At the HSE06 level, MoSn4S10 (space group P-3m1) (remark: doubtful: it includes the strain energy of another functional's geometry) shows an E_f of -0.4 eV atom⁻¹.
At the WC level, cubic CaSiO3 perovskite (space group Pm-3m) shows an arithmetic mean of the Voigt and Reuss shear moduli of 161.8 GPa, a VRH-averaged elastic modulus E of 393.5 GPa, a C11 of 377.0 GPa, a C12 of 158.2 GPa and a C44 of 210.2 GPa.